First-principles data

## cubic diamond (C), Mg_C–Ge_C pair, charge +1, spin 1/2, about Cs symmetry, nucleus: Mg with 9 C at 1.83 to 2.12 Å and 1 Ge at 2.25 Å, part of the defect, 1.86 Å from the atom with the most spin
hybrid DFT (HSE06) results
²⁵Mg quadrupolar coupling constant C_Q: -12.1 MHz
η_EFG: 0.51
site spin magnetisation (Voronoi-cell integration): 0.032 electrons
net p-electron spin within the atom's projector augmented-wave sphere: 0.014 electrons
d-orbital spin population in the atom's PAW sphere: 0.015 electrons

## ordered Hf0.5Zr0.5O2 (Pc), H_i–Mg_Hf pair, polar orthorhombic phase, Hf and Zr in alternate (001) planes, charge 0, spin 1/2, about C1 symmetry, nucleus: Mg with 7 O at 2.06 to 2.36 Å and 1 H at 2.14 Å, part of the defect, 2.1 Å from the atom with the most spin
DD-PBE0 on HSE06 geometries results
remark: this charge is never the stable one
²⁵Mg quadrupolar coupling constant C_Q: 7.06 MHz
site spin magnetisation (Voronoi-cell integration): -0.005 electrons

## magnesium oxide (MgO), V_Mg–B_Mg pair, charge 0, spin 1/2, about Cs symmetry, nucleus: Mg with 6 O at 2.03 to 2.14 Å, 2.14 Å from the atom with the most spin, mean of 2 alike, the higher in isotropic coupling's size of 2 such
PBEsol on HSE06 geometries results
remark: HSE06, which gave the structure, may spread the hole too far
²⁵Mg quadrupolar coupling constant C_Q: 1.31 MHz
site spin magnetisation (Voronoi-cell integration): -0.003 electrons